DFT results

r2SCAN gives rhombohedral Y₂SiSe (112̄0) (space group R3̄m) (film 8.1 angstroms in thickness) a N(E) within ~0.2 eV of EF of 0.314 states/eV per atom.
PBEsol predicts that a (100) film of PdGa3 (about 8 Å thick, with Si for the outermost Ga) (remark: doubtful) has a N(E) within ~0.2 eV of EF of 0.313 states/eV per atom.
PBEsol gives the (110) surface of Ti4IrCu (space group P4/mmm) (4.2 Å film) a N(E) within ~0.2 eV of EF of 1.686 states/eV per atom.
r2SCAN gives corundum-type vanadium sesquioxide (112̄0) (space group R3̄c) (film 7.2 angstroms in thickness) (remark: doubtful: the cells may be in different spin or electronic states, so their differences needn't come from the stated change) a N(E) within ~0.2 eV of EF of 0.331 states/eV per atom, a spin polarization around the Fermi energy of 61.82 % and a largest atomic spin magnetic moment of 1.644 μB.
MGGAC predicts that the (110) surface of Ta4Mn (space group I4/m) (5.1 Å film) has a N(E) within ~0.2 eV of EF of 1.123 states/eV per atom.
HSE06 predicts that trigonal SrCaZn₂Sn₂ intermetallic (space group P3m1) has a N(E) within ~0.2 eV of EF of 0.083 states/eV per atom.
WC gives the (10-10) surface of CuIn (space group P6/mmm) (15.3 Å film) (remark: doubtful) a N(E) within ~0.2 eV of EF of 0.376 states/eV per atom.
PBEsol gives the (10-10) surface of TiNiSi (space group P-62m) (10.5 Å film) a N(E) within ~0.2 eV of EF of 0.813 states/eV per atom.
HSE12s predicts that tetragonal TiRh₅Ga₄ intermetallic (space group P4/mmm) has a N(E) within ~0.2 eV of EF of 0.217 states/eV per atom.
PBEsol gives trigonal V₂W₇ intermetallic (space group P3̄m1) a N(E) within ~0.2 eV of EF of 0.386 states/eV per atom.
r2SCAN gives a (101̄0)-oriented surface of hexagonal Hf₂Co₃Al intermetallic (space group P6₃/mmc) (film 13.0 angstroms in thickness) (remark: doubtful: the cells may be in different spin or electronic states, so their differences needn't come from the stated change) a N(E) within ~0.2 eV of EF of 0.892 states/eV per atom.
vdW-DF2 predicts that a (100)-oriented surface of monoclinic AuCu₂NiSn₂ intermetallic (space group C2/m) (film 19.5 angstroms in thickness) has a N(E) within ~0.2 eV of EF of 0.411 states/eV per atom.